At the DFT-LDA level, FeGaGe (Fddd) shows a DOS within ~0.4 eV of E_F of 0.555 states/eV per atom, a spin polarisation in the vicinity of the Fermi level of -23.07 % and a maximum local spin moment of 1.168 Bohr magnetons.